Simulation summary

| formula | case | functional | remark | site-averaged electrostatic potential difference φ_2 − φ_1 (layers indexed bottom to top) [mV] | site-averaged electrostatic potential difference φ_3 − φ_2 (layers indexed bottom to top) [mV] | site-averaged electrostatic potential difference φ_4 − φ_3 (layers indexed bottom to top) [mV] |
|---|---|---|---|---|---|---|
| 4-monolayer WSe₂ film stacked AbA, CaC, BcB, CbC from bottom to top | stacking written from the bottom layer up, anion sites capitalized | rev-vdW-DF2 with spin-orbit coupling | not checked against measurements | 61.4 | 51.8 | -8.8 |